Formula & System & Functional & Result \\
\hline
transition state in the aqueous cleavage of the Ge-Si bond of GeH(SiH3)2-SiH3 (a cluster model of SiGe) by HF & 3 further explicit waters, etchant at 1 mol/L, direct path with no adduct; at this point: Ge-F forms, Ge-Si breaks and 4 H transfers & B3LYP-D4/C-PCM & r(Ge–Si_leaving) 3.259 angstrom; magnitude of the imaginary vibrational frequency 706 cm⁻¹; d(Ge–F) of the forming bond 1.900 angstrom; angle between the forming bond and the leaving-group bond 177 ° \\
transition state in the aqueous cleavage of the Ge-Si bond of Ge(SiH3)2(OH)-SiH3 (a cluster model of SiGe) by water & 3 further explicit waters, in pure water, direct path with no adduct; at this point: Ge-O forms, Ge-Si breaks and H transfer & B3LYP-D4/C-PCM & r(Ge–Si_leaving) 3.547 angstrom; magnitude of the imaginary vibrational frequency 47 cm⁻¹; d(Ge–O) of the forming bond 1.934 angstrom; angle between the forming bond and the leaving-group bond 65 ° \\